Computed values

We ran transition-state theory on rev-vdW-DF2//r2SCAN+rVV10 (no better than guessing on published processes) on the initial uptake of tetrakis(dimethylamido)zirconium after the inhibitor acetic acid (100 Pa; a full layer wherever it stays) on bare W(110) versus amorphous SiO2 with 4.1 OH per nm² (precursor at 10 Pa) (remark: this method missed its lab check on sticking probabilities; first steps on ideal surfaces, not a film's selectivity; one patch of a glass that a learned potential made; the limits are for a further step that takes 1 s or no time; the slab has a lower form; this approach missed its lab check on selectivity; uptake on SiO2 is rough; uptake on W(110) is rough) and found that its lower limit of log10 of the uptake rate on W(110) over that on SiO2 (150 °C) is -33.9 and its upper limit of log10 of the uptake rate on W(110) over that on SiO2 (150 °C) is -25.3.